Relaxed structures from a DFT study of an ordered monolayer of the alcohol C18H38O (R-OH → RO* + H*, R = octadecyl, H* on a surface anion) on bare wurtzite ZnO(10-10)

They can include metastable forms, forms that only their symmetry keeps from distorting, and reference structures, such as a clean host or a free molecule. Many lattices were held, and may come from another functional. Learned potentials proposed many of the starting structures, and made any amorphous part.

A slab (54 C, 114 H, 35 O and 32 Zn atoms), relaxed in rev-vdW-DF2 with the first 32 atoms held:
235
Lattice="12.9026 0 0 0 5.1962 0 0 0 54" pbc="T T F"
O 1.611 1.972 1
O 4.837 1.972 1
O 8.062 1.972 1
O 11.288 1.972 1
Zn 1.607 0.163 1.344
Zn 4.833 0.163 1.344
Zn 8.059 0.163 1.344
Zn 11.284 0.163 1.344
Zn 3.224 2.578 1.815
Zn 6.45 2.578 1.815
Zn 9.675 2.578 1.815
Zn 12.901 2.578 1.815
O 3.22 4.541 1.964
O 6.446 4.541 1.964
O 9.671 4.541 1.964
O 12.897 4.541 1.964
O 0.003 1.941 3.765
O 3.228 1.941 3.765
O 6.454 1.941 3.765
O 9.68 1.941 3.765
Zn -0.001 5.179 3.878
Zn 3.225 5.179 3.878
Zn 6.45 5.179 3.878
Zn 9.676 5.179 3.878
Zn 1.616 2.556 4.675
Zn 4.841 2.556 4.675
Zn 8.067 2.556 4.675
Zn 11.293 2.556 4.675
O 1.612 4.53 4.758
O 4.838 4.53 4.758
O 8.064 4.53 4.758
O 11.289 4.53 4.758
O 1.612 1.944 6.607
O 4.811 1.935 6.584
O 8.078 1.939 6.589
O 11.327 1.936 6.581
Zn 4.82 5.15 6.654
Zn 8.072 5.149 6.655
Zn 1.606 5.154 6.656
Zn 11.303 5.151 6.656
Zn 6.432 2.535 7.521
Zn 9.72 2.539 7.534
Zn 0.006 2.531 7.624
Zn 3.22 2.529 7.613
O 0 4.528 7.63
O 3.217 4.525 7.62
O 6.442 4.523 7.583
O 9.69 4.527 7.604
O 6.449 1.908 9.415
O 9.744 1.913 9.426
O 3.244 1.93 9.511
O 12.886 1.938 9.519
Zn 0.016 5.143 9.513
Zn 3.173 5.135 9.503
Zn 6.498 5.122 9.482
Zn 9.627 5.135 9.512
Zn 8.099 2.656 10.083
O 4.833 4.462 10.44
O 8.057 4.502 10.443
Zn 4.872 2.485 10.542
Zn 1.617 2.585 10.482
O 1.601 4.513 10.504
O 11.285 4.478 10.491
Zn 11.289 2.494 10.619
H 4.903 5.153 11.255
H 11.156 5.158 11.298
H 1.515 0.36 11.535
O 5.028 1.209 11.994
O 10.884 1.235 12.022
O 1.451 1.291 12.037
H 7.002 0.656 12.442
H 7.047 3.14 12.51
C 6.138 1.194 12.892
H 3.222 3.107 12.983
H 3.113 0.645 13.118
C 2.198 1.24 13.273
C 6.567 2.585 13.343
H 12.337 3.145 13.251
H 12.276 0.637 13.442
C 11.347 1.239 13.364
H 5.664 3.162 13.617
C 2.574 2.629 13.744
H 5.836 0.612 13.788
H 1.667 3.254 13.837
C 11.618 2.631 13.922
H 10.685 3.228 13.902
H 1.563 0.74 14.03
H 10.584 0.735 13.996
H 8.436 1.973 14.262
H 8.482 4.459 14.378
C 7.516 2.522 14.542
H 4.328 4.464 14.888
H 4.214 1.931 14.966
C 3.312 2.562 15.081
C 7.882 3.89 15.115
H 0.313 4.474 15.243
H 0.194 1.935 15.338
H 7.035 1.92 15.339
C 12.192 2.571 15.342
H 6.955 4.476 15.269
C 3.715 3.925 15.636
H 2.676 2.042 15.824
H 2.811 4.545 15.789
C 12.548 3.931 15.941
H 11.473 2.055 16.008
H 11.638 4.554 16.028
H 9.56 3.211 16.308
H 9.596 0.533 16.367
C 8.628 3.793 16.444
H 5.518 0.521 16.814
H 5.396 3.205 16.793
C 4.487 3.819 16.949
C 8.96 5.149 17.065
H 1.364 0.528 17.184
H 8.029 0.541 17.179
H 1.237 3.194 17.209
H 8.014 3.208 17.159
C 0.332 3.825 17.304
C 4.88 5.171 17.537
H 3.973 0.598 17.667
H 3.875 3.263 17.688
C 0.721 5.177 17.903
H 12.718 0.605 18.027
H 12.572 3.287 18.011
H 10.659 1.756 18.333
H 10.576 4.429 18.312
C 9.657 5.037 18.419
H 6.519 4.438 18.747
H 6.642 1.759 18.768
C 5.609 5.056 18.874
C 10.014 1.192 19.036
H 2.478 1.768 19.126
H 2.36 4.442 19.113
H 9.008 4.474 19.12
H 9.097 1.801 19.151
C 1.451 5.062 19.241
C 5.989 1.211 19.477
H 5.079 1.832 19.587
H 4.969 4.503 19.591
C 1.838 1.216 19.843
H 0.929 1.836 19.97
H 0.814 4.51 19.961
H 11.632 0.455 20.271
H 11.744 2.978 20.288
C 10.72 1.074 20.385
H 7.599 0.471 20.72
H 7.728 2.991 20.729
C 6.691 1.094 20.828
C 11.095 2.423 20.995
H 3.476 0.483 21.056
H 10.071 0.519 21.092
H 3.589 3.004 21.079
H 10.184 3.042 21.111
C 2.564 1.1 21.183
C 7.069 2.445 21.433
H 6.035 0.547 21.534
H 6.16 3.069 21.537
C 2.944 2.45 21.79
H 1.926 0.544 21.898
H 2.033 3.068 21.91
H 12.715 1.684 22.227
H 12.833 4.207 22.246
C 11.805 2.304 22.343
H 8.67 1.701 22.686
H 8.808 4.221 22.688
C 7.764 2.328 22.788
H 4.569 1.711 23.016
C 12.184 3.653 22.954
H 4.69 4.233 23.034
H 11.156 1.751 23.051
C 3.659 2.332 23.135
H 11.274 4.273 23.071
C 8.146 3.678 23.393
H 7.103 1.785 23.493
H 7.239 4.306 23.494
C 4.041 3.681 23.743
H 3.013 1.78 23.847
H 3.132 4.302 23.86
H 1.019 0.236 24.211
H 0.901 2.91 24.183
C 12.893 3.53 24.301
H 9.743 2.931 24.648
H 9.892 0.252 24.658
C 8.838 3.56 24.749
C 0.369 4.877 24.916
H 5.791 0.262 25.002
H 12.362 0.3 25.035
H 5.66 2.939 24.975
H 12.244 2.975 25.007
C 4.751 3.561 25.09
C 9.222 4.908 25.357
H 8.318 0.344 25.453
H 8.174 3.018 25.452
C 5.131 4.908 25.703
H 4.222 0.337 25.809
H 4.101 3.009 25.797
H 1.988 4.13 26.144
H 2.111 1.453 26.183
C 1.078 4.749 26.264
H 10.967 1.471 26.644
H 10.807 4.15 26.621
C 9.904 4.784 26.719
C 1.457 0.897 26.885
H 0.548 1.519 27
H 6.887 1.472 26.999
H 0.428 4.191 26.967
H 6.73 4.159 26.956
C 5.822 4.784 27.06
C 10.29 0.931 27.336
H 9.389 1.566 27.429
H 9.232 4.241 27.413
C 6.198 0.933 27.68
H 5.294 1.568 27.755
H 5.159 4.234 27.757
H 3.065 0.143 28.116
C 2.162 0.77 28.236
H 3.201 2.687 28.154
H 11.863 0.162 28.604
H 12.037 2.701 28.632
C 10.966 0.802 28.702
C 2.548 2.12 28.84
H 1.506 0.223 28.939
H 7.745 0.174 28.987
H 1.658 2.74 29.031
H 7.913 2.711 29.011
C 6.843 0.81 29.06
C 11.358 2.15 29.305
H 10.288 0.268 29.394
H 10.473 2.786 29.468
H 6.15 0.277 29.737
C 7.214 2.163 29.666
H 3.087 2.001 29.793
H 6.321 2.798 29.793
H 11.87 2.031 30.273
H 7.694 2.054 30.651

A slab (54 C, 114 H, 35 O and 32 Zn atoms), relaxed in rev-vdW-DF2 with the first 32 atoms held:
235
Lattice="12.9026 0 0 0 5.1962 0 0 0 54" pbc="T T F"
O 1.611 1.972 1
O 4.837 1.972 1
O 8.062 1.972 1
O 11.288 1.972 1
Zn 1.607 0.163 1.344
Zn 4.833 0.163 1.344
Zn 8.059 0.163 1.344
Zn 11.284 0.163 1.344
Zn 3.224 2.578 1.815
Zn 6.45 2.578 1.815
Zn 9.675 2.578 1.815
Zn 12.901 2.578 1.815
O 3.22 4.541 1.964
O 6.446 4.541 1.964
O 9.671 4.541 1.964
O 12.897 4.541 1.964
O 0.003 1.941 3.765
O 3.228 1.941 3.765
O 6.454 1.941 3.765
O 9.68 1.941 3.765
Zn -0.001 5.179 3.878
Zn 3.225 5.179 3.878
Zn 6.45 5.179 3.878
Zn 9.676 5.179 3.878
Zn 1.616 2.556 4.675
Zn 4.841 2.556 4.675
Zn 8.067 2.556 4.675
Zn 11.293 2.556 4.675
O 1.612 4.53 4.758
O 4.838 4.53 4.758
O 8.064 4.53 4.758
O 11.289 4.53 4.758
O 1.665 1.92 6.563
O 4.829 1.946 6.618
O 11.24 1.935 6.56
O 8.068 1.953 6.619
Zn 11.284 5.158 6.649
Zn 1.646 5.138 6.654
Zn 4.83 5.154 6.665
Zn 8.062 5.162 6.65
Zn 0.008 2.527 7.432
O 12.9 4.501 7.542
Zn 6.44 2.541 7.604
Zn 9.684 2.548 7.606
O 3.24 4.516 7.641
O 6.457 4.538 7.621
O 9.677 4.542 7.636
Zn 3.216 2.519 7.655
O 12.865 1.84 9.239
Zn 0.143 5.101 9.43
O 6.458 1.951 9.513
O 9.74 1.971 9.538
Zn 6.493 5.154 9.499
Zn 9.625 5.179 9.494
O 3.134 1.907 9.559
Zn 3.128 5.104 9.557
Zn 11.413 2.446 10.441
Zn 1.416 2.51 10.443
O 11.302 4.518 10.438
Zn 4.795 2.481 10.535
Zn 8.077 2.617 10.475
O 1.588 4.434 10.485
O 4.851 4.471 10.451
O 8.075 4.548 10.514
H 11.426 4.881 11.341
H 4.832 5.129 11.27
H 8.199 0.413 11.56
O 12.755 2.098 11.852
O 4.838 1.245 12.029
O 8.379 1.335 12.038
H 2.965 1.855 12.769
H 0.129 3.935 12.819
H 2.956 4.614 12.901
C 3.904 1.346 13.093
C 12.835 2.865 13.055
H 6.74 1.877 13.216
H 6.919 4.609 13.227
C 7.726 1.397 13.332
H 10.706 3.067 13.413
H 0.814 2.499 13.617
C 3.553 5.167 13.652
H 4.496 4.604 13.797
C 7.546 0.008 13.919
H 10.858 0.709 13.933
H 4.33 1.977 13.906
H 8.365 2.023 13.979
C 11.618 2.757 13.966
H 8.529 4.697 13.985
C 11.401 1.384 14.622
H 1.821 0.556 14.811
H 12.386 0.91 14.8
H 11.761 3.511 14.764
H 2.022 3.236 14.908
C 2.794 0.053 14.975
H 5.931 0.621 15.218
H 5.981 3.295 15.193
C 6.883 0.062 15.296
C 2.554 3.889 15.621
H 3.353 0.7 15.681
H 9.682 2.002 15.798
H 3.526 3.393 15.809
C 6.605 3.881 15.896
H 7.518 0.644 15.99
C 10.652 1.491 15.957
H 7.556 3.32 15.997
H 9.811 4.689 16.008
H 11.228 2.155 16.632
C 10.407 0.157 16.663
H 0.819 4.517 16.748
H 0.837 2.014 16.785
H 11.375 4.835 16.815
C 1.763 3.963 16.923
H 4.967 2.007 17.133
H 4.973 4.538 17.151
C 5.908 3.953 17.254
C 1.443 2.591 17.512
H 2.381 2.017 17.642
H 2.328 4.563 17.666
H 8.748 0.852 17.874
C 5.582 2.584 17.851
C 9.701 0.303 18.014
H 6.518 2.004 17.976
H 8.815 3.523 18.019
H 6.54 4.523 17.962
H 12.674 0.716 18.731
H 10.314 0.938 18.684
H 12.668 3.237 18.716
C 9.413 4.161 18.699
C 0.706 2.665 18.846
H 10.365 3.617 18.857
H 3.899 0.726 19.075
H 3.918 3.252 19.061
C 4.851 2.669 19.191
C 0.387 1.297 19.445
H 1.326 0.722 19.568
H 1.312 3.25 19.567
C 4.514 1.305 19.793
H 5.446 0.721 19.925
H 5.466 3.244 19.909
H 7.737 4.855 19.883
H 7.775 2.33 19.997
C 8.681 4.296 20.036
H 11.63 1.958 20.664
C 8.369 2.951 20.695
H 11.634 4.63 20.692
H 9.284 4.915 20.728
C 12.569 1.383 20.788
H 9.314 2.395 20.858
H 2.847 1.981 20.995
H 2.827 4.651 21.039
C 3.78 1.4 21.13
C 12.251 0.02 21.4
H 0.282 1.971 21.498
H 0.286 4.642 21.527
C 3.447 0.041 21.747
H 4.394 1.983 21.843
H 6.679 3.638 21.862
H 4.381 4.655 21.879
H 6.71 1.113 21.967
C 7.622 3.077 22.023
H 10.593 0.695 22.616
C 11.53 0.117 22.744
C 7.303 1.729 22.671
H 10.589 3.367 22.655
H 8.217 3.692 22.725
H 8.246 1.17 22.836
H 1.788 0.728 22.956
H 1.77 3.399 23.02
C 2.722 0.149 23.089
C 11.207 3.955 23.362
H 12.148 0.707 23.45
H 12.143 3.378 23.492
C 2.393 3.992 23.72
H 3.341 0.738 23.792
H 5.606 2.409 23.832
H 3.328 3.411 23.851
H 5.646 5.081 23.945
C 6.55 1.852 23.996
C 6.237 0.505 24.647
H 9.538 2.113 24.629
H 9.548 4.637 24.574
H 7.142 2.471 24.699
C 10.485 4.058 24.704
H 7.182 5.147 24.813
H 0.739 4.685 24.93
H 0.734 2.158 25.019
C 1.675 4.11 25.064
C 10.159 2.703 25.331
H 11.103 4.651 25.409
H 11.094 2.125 25.463
C 1.355 2.763 25.711
H 4.537 1.179 25.807
H 2.293 2.189 25.848
H 2.297 4.709 25.758
H 4.591 3.855 25.932
C 5.485 0.63 25.973
H 8.504 3.397 26.541
H 8.486 0.876 26.618
C 5.182 4.48 26.629
H 6.074 1.256 26.671
C 9.44 2.818 26.674
H 6.132 3.93 26.788
H 12.595 3.453 26.911
H 12.638 0.926 27.04
C 0.639 2.895 27.055
C 9.114 1.468 27.313
H 10.047 0.887 27.441
H 10.06 3.414 27.372
C 0.337 1.556 27.726
H 1.251 3.516 27.735
H 3.484 5.137 27.803
H 1.284 1.002 27.886
H 3.558 2.624 27.917
C 4.439 4.597 27.96
H 7.47 2.172 28.526
C 4.153 3.244 28.613
H 7.454 4.82 28.623
H 5.028 0.028 28.658
C 8.402 1.59 28.661
H 5.107 2.703 28.758
H 11.571 2.266 28.9
H 11.569 4.919 29.031
C 12.504 1.695 29.06
C 8.077 0.237 29.294
H 9.029 2.183 29.352
H 8.997 4.862 29.5
C 12.179 0.349 29.705
H 0.213 2.301 29.752
H 2.467 3.896 29.836
H 0.197 4.98 29.93
C 3.426 3.363 29.951
H 7.534 0.353 30.246
H 3.209 2.374 30.385
H 11.621 0.471 30.646
H 4.031 3.926 30.68

A slab (54 C, 114 H, 35 O and 32 Zn atoms), relaxed in rev-vdW-DF2 with the first 32 atoms held:
235
Lattice="-9.677 5.1962 0 -3.2257 -5.1962 0 0 0 54" pbc="T T F"
O -4.84 -3.225 1
O -11.292 1.971 1
O -8.066 1.971 1
O -4.84 1.972 1
Zn -11.295 0.163 1.344
Zn -8.07 0.163 1.344
Zn -4.844 0.163 1.344
Zn -1.618 0.163 1.344
Zn -6.453 -2.618 1.815
Zn -3.227 -2.618 1.815
Zn -9.678 2.578 1.815
Zn -6.453 2.578 1.815
O -9.682 -0.655 1.964
O -6.457 -0.655 1.964
O -3.231 -0.655 1.964
O -9.682 4.541 1.964
O -6.449 -3.256 3.765
O -3.223 -3.256 3.765
O -9.674 1.941 3.765
O -6.449 1.941 3.765
Zn -9.678 -0.017 3.878
Zn -6.452 -0.017 3.878
Zn -3.227 -0.017 3.878
Zn -9.678 5.179 3.878
Zn -4.836 -2.64 4.675
Zn -11.287 2.556 4.675
Zn -8.061 2.556 4.675
Zn -4.836 2.556 4.675
O -11.29 -0.666 4.758
O -8.065 -0.666 4.758
O -4.839 -0.666 4.758
O -1.613 -0.666 4.758
O -4.842 -3.249 6.621
Zn -11.299 -0.014 6.64
Zn -8.046 -0.033 6.647
O -8.1 1.941 6.563
O -4.822 1.905 6.561
O -11.288 1.964 6.619
Zn -4.854 -0.08 6.667
Zn -1.62 -0.035 6.654
Zn -6.448 2.556 7.455
Zn -6.477 -2.72 7.64
Zn -3.232 -2.647 7.623
O -6.476 -0.731 7.595
O -3.219 -0.656 7.624
O -9.679 -0.647 7.6
Zn -9.667 2.548 7.608
O -9.671 4.537 7.616
O -6.511 1.845 9.247
Zn -9.679 -0.001 9.444
O -3.201 -3.251 9.521
Zn -6.377 -0.12 9.485
Zn -3.305 -0.119 9.546
Zn -0.015 -0.022 9.475
O -9.592 1.968 9.533
O -6.564 -3.304 9.555
O -8.096 -0.787 10.45
Zn -4.867 -2.665 10.55
O -4.869 -0.752 10.482
O -11.279 -0.677 10.456
O -1.599 -0.698 10.482
Zn -5.018 2.304 10.478
Zn -7.94 2.504 10.475
Zn -11.254 2.517 10.579
H -11.22 -0.033 11.293
H -1.622 0.056 11.299
H -8.076 -0.423 11.36
O -6.528 1.962 11.789
O -4.943 -3.977 12.022
O -10.979 1.26 12.027
H -3.648 1.935 12.452
H -3.407 0.186 12.659
C -2.911 1.168 12.804
C -6.501 1.893 13.212
H -2.819 -3.266 13.304
C -11.446 1.573 13.337
H -8.587 -1.493 13.439
H -10.461 3.494 13.363
H -5.701 1.189 13.52
H -10.343 -1.272 13.571
H -7.46 1.462 13.569
H -11.454 0.642 13.943
C -6.285 3.253 13.859
C -10.556 2.606 14.022
H -4.66 -1.99 14.133
H -9.537 2.184 14.131
C -2.649 1.406 14.284
H -6.392 -1.689 14.353
H -1.823 0.741 14.597
C -5.558 -2.346 14.674
H -3.546 1.08 14.845
H -2.384 -1.634 15.244
C -1.418 -2.157 15.385
C -6.164 3.182 15.38
H -8.419 -0.089 15.55
H -9.824 4.789 15.516
H -5.288 2.563 15.656
H -10.171 -0.042 15.784
H -7.049 2.663 15.799
C -9.264 -0.633 16.019
H -11.321 2.143 15.997
C -5.355 -2.212 16.185
H -4.363 -0.287 16.193
C -10.138 3.945 16.162
H -6.118 -0.196 16.405
H -9.213 3.384 16.399
H -4.46 -2.792 16.484
H -6.211 -2.692 16.702
C -5.22 -0.778 16.693
H -1.988 -0.131 17.204
C -9.063 -0.663 17.532
C -1.07 -0.702 17.451
H -2.985 -4.183 17.602
H -8.193 1.312 17.643
H -8.136 -1.218 17.774
H -9.942 1.275 17.91
H -9.89 -1.233 18.002
H -1.4 -1.547 18.088
C -9.001 0.737 18.14
C -5.026 -0.704 18.208
H -4.122 1.262 18.249
C -3.348 -5.006 18.251
H -4.104 -1.253 18.484
H -12.127 -0.39 18.539
H -5.874 1.269 18.49
H -5.859 -1.239 18.709
C -4.947 0.721 18.753
H -4.891 -3.829 19.208
C -3.995 -4.413 19.502
C -8.772 0.752 19.649
H -2.679 -2.704 19.675
H -7.932 2.742 19.716
H -7.828 0.225 19.888
H -9.68 2.685 19.985
H -1.14 -0.041 20.144
H -9.576 0.174 20.147
C -8.731 2.166 20.225
C -3.057 -3.525 20.317
H -7.088 -2.441 20.319
C -4.734 0.776 20.266
H -3.797 0.243 20.521
H -11.843 1.086 20.62
H -5.612 2.732 20.57
H -5.549 0.219 20.77
C -4.676 2.197 20.824
H -4.61 -2.344 21.253
C -3.72 -2.93 21.558
H -2.405 -1.222 21.748
C -8.502 2.211 21.734
H -10.898 -0.988 21.78
H -7.553 1.697 21.981
H -9.422 4.145 22.038
H -4.101 -3.754 22.196
H -9.3 1.635 22.243
C -4.456 2.247 22.336
C -8.472 3.634 22.29
C -2.788 -2.045 22.385
H -6.82 -0.965 22.394
H -8.571 -0.998 22.639
H -3.514 1.721 22.586
H -1.901 -2.631 22.693
H -5.264 1.682 22.842
C -7.632 -1.528 22.896
H -4.347 -0.865 23.314
C -3.459 -1.452 23.623
H -2.14 0.252 23.818
H -10.652 0.498 23.846
C -8.252 3.695 23.8
H -12.404 0.432 24.091
H -7.303 3.184 24.057
H -3.843 -2.276 24.258
H -9.051 3.119 24.308
C -7.418 -1.476 24.409
C -11.455 -0.077 24.351
C -2.531 -0.567 24.454
H -6.572 0.514 24.462
H -6.474 -1.995 24.664
H -8.322 0.468 24.704
H -1.648 -1.156 24.771
H -8.225 -2.045 24.913
C -7.381 -0.053 24.965
H -4.09 0.622 25.368
C -3.209 0.031 25.686
H -5.105 -3.469 25.891
C -11.246 -0.018 25.862
H -10.404 1.974 25.925
H -10.303 -0.536 26.123
H -2.48 -3.273 26.163
H -3.603 -0.789 26.319
C -11.214 1.403 26.422
H -8.827 4.607 26.363
C -7.17 0.009 26.478
C -2.284 0.913 26.525
H -6.338 2.004 26.518
H -6.222 -0.501 26.738
H -8.089 1.95 26.754
H -1.409 0.319 26.854
H -7.974 -0.563 26.984
C -7.145 1.436 27.024
H -7.071 -3.079 27.415
C -2.973 1.52 27.746
C -11.009 1.445 27.935
H -4.857 -1.993 27.967
H -10.129 3.419 28.015
H -10.078 0.904 28.193
H -2.204 -1.796 28.27
H -3.383 0.704 28.374
H -11.83 0.886 28.427
H -9.317 -1.695 28.549
C -6.938 1.515 28.536
C -10.946 2.858 28.512
C -5.278 -2.802 28.596
H -5.994 1.002 28.805
H -7.841 3.464 28.783
H -4.413 -3.403 28.937
H -7.746 0.955 29.049
C -6.903 2.95 29.064
H -6.827 -1.571 29.463
C -5.974 -2.184 29.809
C -10.724 2.88 30.025
H -4.594 -0.515 30.068
H -9.742 4.824 30.143
H -9.813 2.301 30.265
H -6.409 -2.992 30.428
H -1.829 -0.31 30.378
H -1.883 -2.846 30.519
C -0.923 -0.902 30.591
C -6.699 3.033 30.575
C -5.039 -1.33 30.664
H -9.902 -1.117 30.924
H -5.749 2.559 30.873
H -4.209 -1.935 31.068
H -7.511 2.518 31.115
H -5.566 -0.87 31.514
H -0.776 -0.911 31.682

A slab (36 C, 76 H, 26 O and 24 Zn atoms), relaxed in rev-vdW-DF2 with the first 24 atoms held:
162
Lattice="9.677 0 0 0 5.1962 0 0 0 54" pbc="T T F"
O 1.611 1.972 1
O 4.837 1.972 1
O 8.062 1.972 1
Zn 1.607 0.163 1.344
Zn 4.833 0.163 1.344
Zn 8.059 0.163 1.344
Zn 3.224 2.578 1.815
Zn 6.45 2.578 1.815
Zn 9.676 2.578 1.815
O 3.22 4.541 1.964
O 6.446 4.541 1.964
O 9.671 4.541 1.964
O 0.003 1.941 3.765
O 3.228 1.941 3.765
O 6.454 1.941 3.765
Zn -0.001 5.179 3.878
Zn 3.225 5.179 3.878
Zn 6.45 5.179 3.878
Zn 1.616 2.556 4.675
Zn 4.841 2.556 4.675
Zn 8.067 2.556 4.675
O 1.612 4.53 4.758
O 4.838 4.53 4.758
O 8.064 4.53 4.758
O 1.644 1.938 6.593
O 4.809 1.941 6.587
O 8.062 1.94 6.589
Zn 1.62 5.149 6.659
Zn 8.068 5.149 6.659
Zn 4.822 5.156 6.652
Zn 0.023 2.54 7.533
Zn 6.424 2.545 7.53
Zn 3.231 2.539 7.63
O 0.006 4.527 7.605
O 3.228 4.534 7.639
O 6.438 4.532 7.592
O 0.022 1.91 9.432
O 6.409 1.924 9.426
O 3.234 1.949 9.535
Zn 6.495 5.141 9.489
Zn 9.655 5.116 9.537
Zn 3.172 5.154 9.521
Zn 8.058 2.66 10.109
O 8.049 4.511 10.44
Zn 1.587 2.611 10.469
O 1.603 4.531 10.502
O 4.834 4.486 10.481
Zn 4.846 2.494 10.583
H 4.936 5.135 11.295
H 1.454 0.398 11.538
O 1.316 1.33 12.014
O 5.092 1.273 12.068
H 7.099 1.877 12.344
H 7.085 4.65 12.618
C 6.24 1.412 12.9
H 2.994 4.687 12.974
H 2.967 1.969 13.134
C 2.04 1.385 13.27
C 6.705 0.069 13.455
H 6.013 2.112 13.734
C 2.395 5.189 13.757
H 1.474 4.593 13.898
H 5.827 4.745 13.883
H 1.389 1.909 13.994
H 8.657 0.757 14.108
H 8.759 3.48 14.278
C 7.791 0.207 14.527
H 4.214 3.362 14.694
H 4.09 0.699 14.883
C 3.211 0.048 15.046
C 8.262 4.056 15.084
H 7.407 0.828 15.361
H 7.379 3.456 15.381
C 3.682 3.872 15.522
H 2.618 0.532 15.847
H 2.807 3.235 15.756
H 0.407 4.789 16.01
H 0.515 2.269 16.065
C 9.2 4.183 16.287
H 5.614 2.069 16.406
H 5.474 4.588 16.493
C 4.601 3.952 16.737
C 9.66 2.838 16.853
H 8.774 2.226 17.113
H 8.687 4.755 17.086
C 5.086 2.591 17.229
H 4.214 1.955 17.477
H 4.074 4.473 17.562
H 1.896 1.066 17.834
H 1.766 3.591 17.831
H 7.03 0.807 18.141
C 0.887 2.966 18.081
H 6.88 3.325 18.19
C 6.007 2.691 18.442
C 1.362 1.62 18.632
H 0.485 0.997 18.891
H 0.347 3.516 18.877
C 6.492 1.337 18.953
H 5.619 0.7 19.198
H 5.479 3.222 19.258
H 3.148 2.377 19.595
H 3.292 5.05 19.577
C 2.275 1.745 19.852
H 8.271 2.085 19.932
H 8.425 4.761 19.894
C 7.398 1.448 20.176
C 2.763 0.398 20.385
H 1.892 4.963 20.647
C 7.884 0.099 20.701
H 1.742 2.287 20.658
H 7.012 4.659 20.948
H 6.858 1.981 20.984
H 4.556 1.153 21.338
H 4.713 3.829 21.312
C 3.686 0.518 21.598
H 9.658 0.862 21.676
H 0.15 3.538 21.656
C 8.789 0.222 21.924
C 4.181 4.366 22.122
H 3.157 1.055 22.41
H 3.312 3.73 22.38
C 9.283 4.075 22.458
H 8.245 0.757 22.728
H 8.414 3.436 22.71
H 6.14 2.608 23.059
H 5.968 5.125 23.08
C 5.1 4.487 23.337
H 1.552 2.332 23.431
H 1.379 4.851 23.425
C 0.511 4.212 23.681
C 5.597 3.141 23.865
H 4.729 2.501 24.114
H 4.566 5.022 24.147
C 1.008 2.876 24.229
H 0.14 2.237 24.487
H 9.643 4.756 24.478
H 7.569 1.402 24.846
H 7.37 3.91 24.841
C 6.501 3.27 25.089
H 2.95 1.139 25.205
H 2.781 3.661 25.186
C 1.915 3.024 25.45
C 6.993 1.93 25.633
H 6.125 1.28 25.853
H 5.955 3.808 25.889
C 2.416 1.691 26.005
H 1.372 3.571 26.246
H 1.551 1.058 26.28
H 8.923 0.171 26.671
H 8.726 2.709 26.666
C 7.856 2.062 26.888
H 4.203 2.473 26.935
H 4.371 5.132 26.992
C 3.338 1.844 27.215
C 8.336 0.716 27.429
H 7.484 0.074 27.706
H 7.277 2.591 27.669
C 3.829 0.507 27.766
H 2.804 2.399 28.009
H 2.986 5.077 28.101
H 8.971 0.837 28.321
H 4.511 0.642 28.621
